First-principles data

reaction Co(tmeda)Cl2* + Al* → Co(tmeda)Cl* + AlCl* on Al/Co-terminated CoAl(110), tmeda: tetramethylethylenediamine by harmonic transition-state theory on RPBE//rev-vdW-DF2 (remark: may include the slab's own magnetism; the path may rise further; only an estimate, as no saddle converged; further bonds break past the saddle) -> 200 °C forward rate constant per site at unit coverages, log10(k/s⁻¹) 5.2, 300 °C forward rate constant per site at unit coverages, log10(k/s⁻¹) 6.4, 400 °C forward rate constant per site at unit coverages, log10(k/s⁻¹) 7.2